Calculated properties

elementary step SiBr2I2* + * → SiBrI2* + Br* on C54-TiSi2(111) with Si termination by harmonic transition-state theory on RPBE//rev-vdW-DF2 (remark: the path may rise further; only an estimate, as no saddle converged; further bonds break past the saddle) => log10 of the backward rate constant in s⁻¹ (300 °C, per site at unit coverages) 1.0, log10 of the reaction probability per collision from the gas (300 °C) -12.6
Mo(NH3)F6_ads → MoF6_ads + NH3_ads on Mo2N(001) (β phase, Mo/N surface termination) by harmonic transition-state theory on optB88-vdW//rev-vdW-DF2 (remark: the same calculation in rev-vdW-DF2 missed its lab check on barriers; the program warned about an electronic state; a lower minimum than the products' lies just after the saddle) => log10 of the backward rate constant in s⁻¹ (300 °C, per site at unit coverages) 5.4
SiH2OC(CH3)(CHC(CH3)(O))* → acac* + SiH2* on Rh(111), acac: acetylacetonate by harmonic transition-state theory on RPBE//rev-vdW-DF2 (remark: a bond is so stretched that an adsorbate may be little more than its pieces; only an estimate, as no saddle converged; a reactant or product has no intact minimum) => log10 of the backward rate constant in s⁻¹ (300 °C, per site at unit coverages) 6.7
the reaction Mo(C2H5)Cl4* → Mo(C2H4)Cl4* + H* on Mo(110) by harmonic transition-state theory on optB88-vdW//rev-vdW-DF2 (remark: the same calculation in rev-vdW-DF2 missed its lab check on barriers; only an estimate, as no saddle converged; a reactant or product has no intact minimum) => log10 of the backward rate constant in s⁻¹ (300 °C, per site at unit coverages) 3.0
dissociation of adsorbed SiI2 into SiI* and I* on Si-terminated TaSi2(10-12) by harmonic transition-state theory on RPBE//rev-vdW-DF2 (remark: the surface itself rearranges) => log10 of the backward rate constant in s⁻¹ (300 °C, per site at unit coverages) 6.4
bimolecular surface step RhCl2(ad) + Al(CH3CH(CH2)CH3)3Cl(ad) → Rh(CH3CH(CH2)CH3)Cl2(ad) + Al(CH3CH(CH2)CH3)2Cl(ad) on the Al/Rh-terminated (110) facet of RhAl by harmonic transition-state theory on r²SCAN+rVV10//rev-vdW-DF2 (remark: the same calculation in rev-vdW-DF2 missed its lab check on barriers; an adsorbate has partly split; a much lower path may exist; further bonds break past the saddle) => log10 of the backward rate constant in s⁻¹ (300 °C, per site at unit coverages) -5.8
reaction Ru(dmbd)(CO)3* → Ru(CO)3* + dmbd* on Ru(10-11), dmbd: 2,3-dimethylbutadiene by harmonic transition-state theory on rev-vdW-DF2 (remark: this method missed its lab check on barriers; a ligand is bound by another atom than usual; it probably has a faster way to split; only an estimate, as no saddle converged) => log10 of the backward rate constant in s⁻¹ (300 °C, per site at unit coverages) 5.6
decomposition CH2C* → CHC* + H* over Si-terminated PtSi(011), indexed with b < a < c by harmonic transition-state theory on rev-vdW-DF2 (remark: this method missed its lab check on barriers) => log10 of the backward rate constant in s⁻¹ (300 °C, per site at unit coverages) 4.1
reaction MoF5* + SiI3* → MoF4* + SiFI3* on the Si-terminated tetragonal MoSi2(112) surface by harmonic transition-state theory on RPBE//rev-vdW-DF2 (remark: an adsorbate has partly split; only an estimate, as no saddle converged) => log10 of the backward rate constant in s⁻¹ (300 °C, per site at unit coverages) -15.7
reaction Al(CH3CH(CH2)CH3)2(Cp)* → Al(CH3CH(CH2)CH3)2* + (Cp)* on Al-terminated γ-TiAl(110) by harmonic transition-state theory on rev-vdW-DF2 (remark: this method missed its lab check on barriers; no saddle was found on the path) => log10 of the backward rate constant in s⁻¹ (300 °C, per site at unit coverages) 5.3, log10 of the reaction probability per collision from the gas (300 °C) -0.1
dissociation of adsorbed SiHBr3 into SiHBr2* and Br* on Si-terminated Mo3Si(110) by harmonic transition-state theory on RPBE//rev-vdW-DF2 (remark: it probably has a faster way to split; DFT didn't follow the whole path) => log10 of the backward rate constant in s⁻¹ (300 °C, per site at unit coverages) 3.6, log10 of the reaction probability per collision from the gas (300 °C) -7.2
the reaction cyclo[C(CH2CH3)(SiCl)CHCHCHCH]* → (EtCp)* + SiCl* on Ni/Si-terminated NiSi(111) by harmonic transition-state theory on r²SCAN+rVV10//rev-vdW-DF2 (remark: the same calculation in rev-vdW-DF2 missed its lab check on barriers) => log10 of the backward rate constant in s⁻¹ (300 °C, per site at unit coverages) -2.5
the reaction Zn(C2H5)2F* → Zn(C2H5)2* + F* on Ir(111) by harmonic transition-state theory on RPBE//rev-vdW-DF2 (remark: only an estimate, as no saddle converged; a reactant or product has no intact minimum) => log10 of the backward rate constant in s⁻¹ (300 °C, per site at unit coverages) 13.1
dissociation of adsorbed O2 into 2 O adatoms on the Al-terminated Al3Ta(110) surface by harmonic transition-state theory on optB88-vdW//rev-vdW-DF2 (remark: the same calculation in rev-vdW-DF2 missed its lab check on barriers; it probably has a faster way to split; no saddle, as the path falls straight to the products; a reactant or product has no intact minimum) => log10 of the backward rate constant in s⁻¹ (300 °C, per site at unit coverages) -32.0
the reaction WOF4* → WF4* + O* on Si-terminated tetragonal WSi2(112) by harmonic transition-state theory on r²SCAN+rVV10//rev-vdW-DF2 (remark: the same calculation in rev-vdW-DF2 missed its lab check on barriers; the surface itself rearranges; a lower path, on which other bonds change too, may exist; only an estimate, as no saddle converged) => log10 of the backward rate constant in s⁻¹ (300 °C, per site at unit coverages) -6.5
the reaction SiI2N(CH3)2* → N(CH3)2* + SiI2* on Si-terminated NbSi2(10-12) by harmonic transition-state theory on r²SCAN+rVV10//rev-vdW-DF2 (remark: the same calculation in rev-vdW-DF2 missed its lab check on barriers; the surface itself rearranges) => log10 of the backward rate constant in s⁻¹ (300 °C, per site at unit coverages) 4.7
reaction Al(acac)Cl2* → AlCl2* + acac* on Al-terminated θ-CuAl2(001), acac: acetylacetonate by harmonic transition-state theory on RPBE//rev-vdW-DF2 (remark: the surface itself rearranges; DFT didn't follow the whole path) => log10 of the backward rate constant in s⁻¹ (300 °C, per site at unit coverages) 5.7
the reaction CH3C(C)NCCHN* → CH3C(C)NC* + HCN* on Al/Co-terminated CoAl(110) by harmonic transition-state theory on rev-vdW-DF2 (remark: this method missed its lab check on barriers; the program warned about an electronic state) => log10 of the backward rate constant in s⁻¹ (300 °C, per site at unit coverages) -2.4
W(CH3)Br4* fragmentation step giving WBr4* + CH3* on an W(110) slab by harmonic transition-state theory on RPBE//rev-vdW-DF2 (remark: the saddle has no imaginary mode on a rigid slab; a reactant or product has no intact minimum; further bonds break past the saddle) => log10 of the backward rate constant in s⁻¹ (300 °C, per site at unit coverages) 5.9
SiClF3* → SiF3* + Cl* on Co/Si-terminated CoSi(100) by harmonic transition-state theory on RPBE//rev-vdW-DF2 (remark: DFT didn't follow the whole path) => log10 of the backward rate constant in s⁻¹ (300 °C, per site at unit coverages) -0.7, log10 of the reaction probability per collision from the gas (300 °C) -10.9
dissociation of adsorbed Al(Me-amd)I2 into adsorbed AlI2 and adsorbed Me-amd on the Al/Sc-terminated (111) surface of Al3Sc, Me-amd: N,N'-dimethylacetamidinate by harmonic transition-state theory on rev-vdW-DF2 (remark: this method missed its lab check on barriers; DFT didn't follow the whole path) => log10 of the backward rate constant in s⁻¹ (300 °C, per site at unit coverages) 6.2, log10 of the reaction probability per collision from the gas (300 °C) 0.0
the reaction SiH2I2* → SiHI2* + H* on Si-terminated MnP-type RhSi(011) (axes b < a < c) by harmonic transition-state theory on RPBE//rev-vdW-DF2 (remark: it probably has a faster way to split; the saddle is mainly another motion than the bond's breaking) => log10 of the backward rate constant in s⁻¹ (300 °C, per site at unit coverages) 1.8, log10 of the reaction probability per collision from the gas (300 °C) -6.7
elementary step C2H6* → 2CH3* on the Cu(111) surface by harmonic transition-state theory on RPBE//rev-vdW-DF2 => log10 of the backward rate constant in s⁻¹ (300 °C, per site at unit coverages) -0.6, log10 of the reaction probability per collision from the gas (300 °C) -30.7
CO2* -> CO* + O* on δ-Ni2Si(100) with Ni termination, in the b < a < c setting by harmonic transition-state theory on RPBE//rev-vdW-DF2 => log10 of the backward rate constant in s⁻¹ (300 °C, per site at unit coverages) -1.3, log10 of the reaction probability per collision from the gas (300 °C) -9.9
surface reaction AlH(CH3)2* + IrF6* ⟶ AlH(CH3)2F* + IrF5* on the Al/Ir-terminated IrAl(110) slab by harmonic transition-state theory on r²SCAN+rVV10//rev-vdW-DF2 (remark: the same calculation in rev-vdW-DF2 missed its lab check on barriers; a bond is so stretched that an adsorbate may be little more than its pieces; the barrier may be far too high, as the path may not begin at the reactant's lowest pose; the saddle is mainly another motion than the bond's breaking; further bonds break past the saddle) => log10 of the backward rate constant in s⁻¹ (300 °C, per site at unit coverages) -19.6